DFT results

formula; system; method; remark; integral reaction energy at this coverage, averaged from zero coverage [eV]
Ge(111) whose top Ge atoms each carry one Cl, after 0.8 O per nm² have adsorbed; reaction O(g) → O(surface), 1.25 nm² cell; HSE06//r2SCAN+rVV10; "r2SCAN+rVV10 missed its lab check on metals; a rebuilt layer, which a real surface needn't reach"; -4.02